First-principles data

With r²SCAN, we obtain for Ta2Co3Ni(11-23) surface in R-3m, no. 166 a WF of 4.52 eV.